Simulation summary

Formula & Symmetry & Case & Theory & Result \\
\hline
C$_{2}$GeMn$_{6}$Zn & P4/mmm, No. 123 & - & SevenNet-l3i5 (machine-learned potential) & Voigt–Reuss–Hill shear modulus 68.18 GPa; E$_{Hill}$ 179.2 GPa; C$_{11}$ 271.4 GPa; C$_{12}$ 90.66 GPa; C$_{13}$ 105.1 GPa; C$_{33}$ 309.1 GPa \\
MgZnO2 & Cm & +1% biaxial strain in the (010) plane, other dimensions held & GGA-PBEsol & average nearest-neighbor distance 1.982 Å; minimum first-shell distance around Zn 1.979 Å; distance from Zn to its farthest first-shell neighbor 2.011 Å \\
Pd2GeSi & Pmn21 & - & GGA-PBEsol & E$_{form}$ -0.56 eV atom⁻¹ \\
AlGa$_{2}$InO$_{6}$ & R3, No. 146 & - & r²SCAN & lattice parameter a 5.070 Å; cell parameter along the c axis 13.64 Å; density 6.186 g cm⁻³; average nearest-neighbor distance 1.935 Å; minimum first-shell distance around Al 1.911 Å; distance from Al to its farthest first-shell neighbor 1.945 Å \\